compound & case & method & remark & bond length O-H [Å] & bond length O-Si [Å] & bond length O-Co (to the adsorbate) [Å] \\
\hline
low-cristobalite SiO$_{2}$ (101) facet terminated by single silanols at 4.9/nm² & surface O atom (bonded to H and Si, and to Co of the adsorbate; level with the adsorbate-free surface's top heavy atom) beside the adsorbed product of the step O-Co(C5H5)* + H2O2 → O-Co(OOH)* + CpH (earlier: CoCp2 binds at O-H and loses Cp as CpH), 0.61 nm⁻² coverage & r2SCAN+rVV10 & the product may have lower forms & 0.97 & 1.66 & 2.13 \\